PBE+D3(BJ) predicts that β-Ge3N4 (P63/m) has a calculated smallest direct gap of 2.167 eV. WC predicts that orthorhombic WRu3O8 (Cmmm) has a density of states within about 0.4 eV of the Fermi level of 0.508 states/eV per atom. PW91 gives orthorhombic Ge2SnTiO6 (Amm2) (remark: doubtful: it includes the strain energy of another functional's geometry) an energy of formation of -1.73 eV per atom. r²SCAN gives B20 CoGe (P213) a volume of 12.0 Å³ per atom. PBEsol predicts that Sr3FeN3 (P63/m) has a density of states within about 0.4 eV of the Fermi level of 0.281 states/eV per atom and a largest spin moment on one atom of 1.555 μB. PBEsol gives ThGe2 (I41/amd) (-0.75% biaxial strain in the (001) plane) a volume of 22.1 Å³ per atom. PBEsol gives monoclinic W3Mo (P2/m) (-1.5% strain applied along the [100] axis) a longest distance from W to its first shell of neighbours of 2.735 Å and a mean transverse strain of 0.468 %. r²SCAN predicts that tetragonal Pb2CGe (P-4m2) has a volume of 25.3 Å³ per atom. LDA predicts that orthorhombic IrMoO4 (Cmmm) (P = 20 GPa) (remark: not the ground state) has a density of states at the Fermi level of 0.546 states/eV per atom, a spin polarisation near the Fermi level of 33.80 % and a largest spin moment on one atom of 0.300 μB. LDA predicts that monoclinic Ga3AlAs4 (Pm) has a volume of 22.2 Å³ per atom. SCAN predicts that monoclinic Si2SSe3 (C2) (remark: doubtful: it includes the strain energy of another functional's geometry) has an energy of formation of -0.54 eV per atom. r2SCAN+rVV10 predicts that CaCrCl5 (C2/c) (spins ferromagnetic) has a net moment of 0.43 μB per atom.